First-principles data

DFT (r2SCAN) run on chromium titanium oxide Cr2TiO6 (space group #136) finished: theoretical density = 4.69 g/cc, E_coh = 5.70 eV per atom, Fermi-level density of states = 0.271 per eV per atom
r²SCAN+U run on titanium vanadium oxide TiVO4 (space group #7) finished: theoretical density = 4.47 g/cc, energy relative to competing phases = 16 meV atom⁻¹
DFT (r2SCAN) run on yttrium nickel boride YNi6B4 (space group #187) finished: theoretical density = 7.52 g/cc, energy relative to competing phases = 115 meV atom⁻¹, E_coh = 5.51 eV per atom, Fermi-level density of states = 0.55 per eV per atom
r²SCAN+rVV10 run on sodium silver mercury fluoride NaAgHg2F6 (space group #146) finished: theoretical density = 7.59 g/cc, energy relative to competing phases = 38 meV atom⁻¹, E_coh = 2.89 eV per atom
r²SCAN+U run on lithium manganese oxide Li5Mn3O8 (space group #12) finished: theoretical density = 4.00 g/cc, energy relative to competing phases = 43 meV atom⁻¹
DFT (r2SCAN) run on zavaritskite (BiOF) finished: theoretical density = 8.86 g/cc, energy relative to competing phases = 20 meV atom⁻¹; vs measured: density = 9.21 g/cm³ (zavaritskite, calculated from X-ray cell)
DFT (PBE) run on LuTeCl (space group #186) finished: theoretical density = 5.29 g/cc, energy relative to competing phases = 116 meV atom⁻¹, E_coh = 4.30 eV per atom
DFT (r2SCAN) run on Ba2InSbO6 (space group Fm-3m), no spin finished: theoretical density = 7.08 g/cc, E_coh = 5.02 eV per atom; vs measured: Ba2InSbO6 (tetragonal): density = 7.33 g/cm³
DFT (r2SCAN) run on intermetallic CeRu3Ga2 (space group #191) finished: theoretical density = 9.34 g/cc, energy relative to competing phases = 96 meV atom⁻¹, E_coh = 5.11 eV per atom, Fermi-level density of states = 1.27 per eV per atom
DFT (PBEsol) run on intermetallic LuThPd2 (space group #38) finished: theoretical density = 11.68 g/cc, Fermi-level density of states = 0.80 per eV per atom
DFT (r2SCAN) run on calcium platinum germanide CaPtGe (space group #198) finished: theoretical density = 7.60 g/cc, energy relative to competing phases = 37 meV atom⁻¹, E_coh = 4.82 eV per atom, Fermi-level density of states = 0.19 per eV per atom
DFT (r2SCAN) run on palladium zirconium fluoride Pd2ZrF8 (space group #97), NM calculation finished: theoretical density = 5.08 g/cc, E_coh = 4.40 eV per atom
r²SCAN+rVV10 run on Ba2CaMg3P4 (space group P42/mcm) finished: theoretical density = 3.35 g/cc, energy relative to competing phases = 104 meV atom⁻¹, E_coh = 3.73 eV per atom
r²SCAN+rVV10 run on cesium chloride Cs3Cl2 (space group #166) finished: theoretical density = 2.88 g/cc, energy relative to competing phases = 59 meV atom⁻¹, E_coh = 2.81 eV per atom, Fermi-level density of states = 0.22 per eV per atom
r²SCAN+rVV10 run on Zn(OH)2 (space group #4) finished: theoretical density = 3.94 g/cc, E_coh = 3.69 eV per atom; vs measured: Zn(OH)2 (P212121): density = 3.082 g/cm³
DFT (r2SCAN) run on calcium mercury tungsten oxide Ca2HgWO6 (space group #14) finished: theoretical density = 7.13 g/cc, energy relative to competing phases = 83 meV atom⁻¹, E_coh = 5.37 eV per atom
DFT (PBE) run on Nb3C2 (space group R-3m), no spin finished: theoretical density = 7.72 g/cc, E_coh = 7.89 eV per atom, Fermi-level density of states = 0.37 per eV per atom
DFT (r2SCAN) run on calcium tantalum oxide CaTa2O6 (space group #62) finished: theoretical density = 7.41 g/cc, energy relative to competing phases = -29 meV atom⁻¹, E_coh = 7.18 eV per atom
r²SCAN+rVV10 run on K4Ca2As2Te (space group I4/mmm) finished: theoretical density = 2.61 g/cc, energy relative to competing phases = 28 meV atom⁻¹, E_coh = 2.92 eV per atom
DFT (PBE) run on MgH2P2O5 (space group #80) finished: theoretical density = 0.88 g/cc, E_coh = 4.68 eV per atom
r²SCAN+rVV10 run on K2LiAs3Te3O18 (space group P3) finished: theoretical density = 4.29 g/cc, energy relative to competing phases = 24 meV atom⁻¹, E_coh = 4.07 eV per atom
DFT (r2SCAN) run on lutetium rhodium germanide Lu2Rh3Ge (space group #194) finished: theoretical density = 11.90 g/cc, energy relative to competing phases = 16 meV atom⁻¹, E_coh = 5.75 eV per atom, Fermi-level density of states = 0.57 per eV per atom
DFT (r2SCAN) run on copper magnesium oxide Cu2MgO4 (space group #88) finished: theoretical density = 5.33 g/cc, energy relative to competing phases = 11 meV atom⁻¹, E_coh = 4.27 eV per atom
r²SCAN+rVV10 run on gadolinium yttrium sulfide GdYS3 (space group #63) finished: theoretical density = 4.97 g/cc, energy relative to competing phases = 18 meV atom⁻¹, E_coh = 5.96 eV per atom
r²SCAN+D4 run on lithium yttrium bromide LiYBr (space group #166) finished: theoretical density = 3.64 g/cc, energy relative to competing phases = 200 meV atom⁻¹, Fermi-level density of states = 0.76 per eV per atom
DFT (PBE) run on VMo2N3 (space group Pmn21) finished: theoretical density = 8.22 g/cc, energy relative to competing phases = 5 meV atom⁻¹, E_coh = 6.29 eV per atom, Fermi-level density of states = 0.33 per eV per atom
DFT (PBE) run on ZrGeTe (space group #129) finished: theoretical density = 6.90 g/cc, energy relative to competing phases = -46 meV atom⁻¹, E_coh = 4.91 eV per atom, Fermi-level density of states = 0.20 per eV per atom; vs measured: density = 7.66 g/cm³ (tetragonal, X-ray density)
r²SCAN+U run on Li2VIO7 (space group #2) finished: theoretical density = 4.19 g/cc, energy relative to competing phases = 42 meV atom⁻¹
DFT (PBE) run on rubidium lithium lanthanum hydride Rb4Li2La3H11 (space group #107) finished: theoretical density = 3.12 g/cc, energy relative to competing phases = 43 meV atom⁻¹, E_coh = 2.58 eV per atom, Fermi-level density of states = 0.15 per eV per atom
DFT (r2SCAN) run on chromium cobalt phosphide CrCoP (space group #62) finished: theoretical density = 6.84 g/cc, energy relative to competing phases = -124 meV atom⁻¹, E_coh = 4.42 eV per atom, Fermi-level density of states = 0.68 per eV per atom
r²SCAN+rVV10 run on ZnGaSbTe (space group #160) finished: theoretical density = 5.63 g/cc, energy relative to competing phases = 18 meV atom⁻¹, E_coh = 2.86 eV per atom
r²SCAN+U run on vanadium fluoride VF2 (space group #162) finished: theoretical density = 4.05 g/cc, energy relative to competing phases = 20 meV atom⁻¹; vs measured: VF2 (tetragonal, P42/mnm): density = 3960 kg/m³